Calculated properties

Within r²SCAN+rVV10 with HSE06 band edges, the tetragonal lanthanum oxybromide (001)/tetragonal InGaP2(100) [zincblende (110)] interface is found to have a valence offset (film less substrate) of -2.52 eV and a conduction offset (film less substrate) of 0.729 eV.